Computed values

## C1 N1 Sb2 Zr4 in P$\bar{3}$m1, #164
r2SCAN results
states at the Fermi level per eV per atom of its element (Zr 4d): 0.60
states at the Fermi level per eV per atom of its element (C 2p): 0.096
states at the Fermi level per eV per atom of its element (Sb 5s): 0.013
states at the Fermi level per eV per atom of its element (Sb 5p): 0.44
states at the Fermi level per eV per atom of its element (N 2p): 0.069

## Cu1 Pt4 Zn8 in Pmm2, #25
r2SCAN results
states at the Fermi level per eV per atom of its element (Pt 5d): 0.17
states at the Fermi level per eV per atom of its element (Cu 3d): 0.069
states at the Fermi level per eV per atom of its element (Zn 3d): 0.006

## Ir1 Mn1 P2 Sr1 in I$\bar{4}$m2, #119
r2SCAN results
states at the Fermi level per eV per atom of its element (Sr 4d): 0.10
states at the Fermi level per eV per atom of its element (Mn 3d): 0.52
states at the Fermi level per eV per atom of its element (Ir 5d): 0.42
states at the Fermi level per eV per atom of its element (P 3p): 0.12

## Am2 Co1 O4 in P$\bar{1}$, #2
r2SCAN+U results
states at the Fermi level per eV per atom of its element (Co 3d): 0.11
states at the Fermi level per eV per atom of its element (Am 6d): 0.047
states at the Fermi level per eV per atom of its element (Am 5f): 1.07
states at the Fermi level per eV per atom of its element (O 2p): 0.094

## C2 Ga1 Zr3 in P6$_3$/mmc, #194
r2SCAN results
states at the Fermi level per eV per atom of its element (Zr 4d): 0.36
states at the Fermi level per eV per atom of its element (Ga 4s): 0.025
states at the Fermi level per eV per atom of its element (Ga 4p): 0.22
states at the Fermi level per eV per atom of its element (C 2p): 0.045

## Bi1 Te5 Y6 in C2/m, #12
r2SCAN+rVV10 results
states at the Fermi level per eV per atom of its element (Y 4d): 0.86
states at the Fermi level per eV per atom of its element (Bi 6s): 0.007
states at the Fermi level per eV per atom of its element (Bi 6p): 0.12
states at the Fermi level per eV per atom of its element (Te 5s): 0.008
states at the Fermi level per eV per atom of its element (Te 5p): 0.074

## Au1 Co1 Sn4 in P4/mmm, #123
r2SCAN results
states at the Fermi level per eV per atom of its element (Co 3d): 0.78
states at the Fermi level per eV per atom of its element (Au 5d): 0.090
states at the Fermi level per eV per atom of its element (Sn 5s): 0.092
states at the Fermi level per eV per atom of its element (Sn 5p): 0.24

## Ni3 Pd2 Pt3 in Pmmm, #47
r2SCAN results
states at the Fermi level per eV per atom of its element (Ni 3d): 1.65
states at the Fermi level per eV per atom of its element (Pd 4d): 0.78
states at the Fermi level per eV per atom of its element (Pt 5d): 0.79

## Pd3 Y1 in P6$_3$/mmc, #194
r2SCAN results
states at the Fermi level per eV per atom of its element (Y 4d): 0.35
states at the Fermi level per eV per atom of its element (Pd 4d): 0.093

## Nb2 Se4 Zn1 in C2/m, #12
r2SCAN results
states at the Fermi level per eV per atom of its element (Zn 3d): 0.006
states at the Fermi level per eV per atom of its element (Nb 4d): 0.92
states at the Fermi level per eV per atom of its element (Se 4p): 0.14

## Al4 La2 Pt3 Zn1 in P$\bar{4}$m2, #115
r2SCAN results
states at the Fermi level per eV per atom of its element (La 5d): 1.09
states at the Fermi level per eV per atom of its element (La 4f): 0.10
states at the Fermi level per eV per atom of its element (Pt 5d): 0.30
states at the Fermi level per eV per atom of its element (Zn 3d): 0.017
states at the Fermi level per eV per atom of its element (Al 3p): 0.73

## Cu1 Hf1 Pd1 Rh1 in F$\bar{4}$3m, #216
r2SCAN results
states at the Fermi level per eV per atom of its element (Hf 5d): 0.66
states at the Fermi level per eV per atom of its element (Rh 4d): 0.37
states at the Fermi level per eV per atom of its element (Pd 4d): 0.24
states at the Fermi level per eV per atom of its element (Cu 3d): 0.097

## Ni2 Pd1 Sn4 in R$\bar{3}$m, #166
r2SCAN results
states at the Fermi level per eV per atom of its element (Ni 3d): 0.31
states at the Fermi level per eV per atom of its element (Pd 4d): 0.18
states at the Fermi level per eV per atom of its element (Sn 5s): 0.045
states at the Fermi level per eV per atom of its element (Sn 5p): 0.27

## MnB4 in Pnnm
r2SCAN results
states at the Fermi level per eV per atom of its element (Mn 3d): 0.16
states at the Fermi level per eV per atom of its element (B 2p): 0.026

## MgTi6Pd12 in R-3
r2SCAN results
states at the Fermi level per eV per atom of its element (Ti 3d): 1.36
states at the Fermi level per eV per atom of its element (Pd 4d): 0.23

## Co19 La5 in R$\bar{3}$m, #166
r2SCAN results
states at the Fermi level per eV per atom of its element (La 5d): 0.42
states at the Fermi level per eV per atom of its element (La 4f): 0.11
states at the Fermi level per eV per atom of its element (Co 3d): 1.00

## Cu1 Ge2 Pd8 in Immm, #71
r2SCAN results
states at the Fermi level per eV per atom of its element (Pd 4d): 0.30
states at the Fermi level per eV per atom of its element (Cu 3d): 0.29
states at the Fermi level per eV per atom of its element (Ge 4s): 0.091
states at the Fermi level per eV per atom of its element (Ge 4p): 0.37

## Ba4Sr15Mg in P4/mmm
r2SCAN results
states at the Fermi level per eV per atom of its element (Ba 5d): 0.36
states at the Fermi level per eV per atom of its element (Sr 4d): 0.55

## Al3 Zn4 in P$\bar{1}$, #2
r2SCAN results
states at the Fermi level per eV per atom of its element (Zn 3d): 0.012
states at the Fermi level per eV per atom of its element (Al 3p): 0.30

## Ba1 P1 Ru1 Sn1 in P4/nmm, #129
r2SCAN+rVV10 results
states at the Fermi level per eV per atom of its element (Ba 5d): 0.28
states at the Fermi level per eV per atom of its element (Ru 4d): 0.25
states at the Fermi level per eV per atom of its element (Sn 5s): 0.051
states at the Fermi level per eV per atom of its element (Sn 5p): 0.56
states at the Fermi level per eV per atom of its element (P 3p): 0.13

## Ga4 Ir1 Pd1 Y2 in Amm2, #38
r2SCAN results
states at the Fermi level per eV per atom of its element (Y 4d): 0.69
states at the Fermi level per eV per atom of its element (Ir 5d): 0.51
states at the Fermi level per eV per atom of its element (Pd 4d): 0.18
states at the Fermi level per eV per atom of its element (Ga 4s): 0.035
states at the Fermi level per eV per atom of its element (Ga 4p): 0.35

## Ba2 Ga1 Ge1 Te5 in Cmc2$_1$, #36
r2SCAN+rVV10 results
states at the Fermi level per eV per atom of its element (Ba 5d): 0.075
states at the Fermi level per eV per atom of its element (Ga 4s): 0.022
states at the Fermi level per eV per atom of its element (Ga 4p): 0.055
states at the Fermi level per eV per atom of its element (Ge 4s): 0.38
states at the Fermi level per eV per atom of its element (Ge 4p): 0.17
states at the Fermi level per eV per atom of its element (Te 5s): 0.006

## Ca2 La1 Pd1 in Pnma, #62
r2SCAN results
states at the Fermi level per eV per atom of its element (Ca 3d): 0.51
states at the Fermi level per eV per atom of its element (La 5d): 1.79
states at the Fermi level per eV per atom of its element (La 4f): 0.098
states at the Fermi level per eV per atom of its element (Pd 4d): 0.11

## Ca5 Si7 in P$\bar{6}$2m, #189
r2SCAN results
states at the Fermi level per eV per atom of its element (Ca 3d): 0.26
states at the Fermi level per eV per atom of its element (Si 3p): 0.16